Simulation summary

Crystal & Symmetry & Theory & Remark & Result & expt. \\
\hline
ErSi & Cmcm & MACE-MPA-0 (a learned potential that was trained on PBE), at its own relaxed structure and not DFT's & - & formation energy -0.83 eV per atom & - \\
kagome-staircase Ni$_{3}$V$_{2}$O$_{8}$ & - & rev-vdW-DF2 & - & formation energy -1.73 eV per atom & - \\
monoclinic Al$_{2}$Mo$_{3}$O$_{12}$ & - & BLYP & of the electrons alone, at long wavelengths & refractive index 1.76; birefringence 0.0230 & - \\
bct In & - & rVV10 & - & isotropic shear modulus 2.52 GPa; isotropic Young's modulus 7.37 GPa; isotropic Poisson's ratio 0.464 & shear modulus = 3.63 GPa (A6 (tetragonal)), Young's modulus = 10.5 GPa (298 K), Poisson's ratio = 0.46 (298 K) \\